Simulation summary

compound & symmetry & method & calculated energy gap [eV] \\
\hline
potassium sulfide & Fm-3m & TASK & 5.1 \\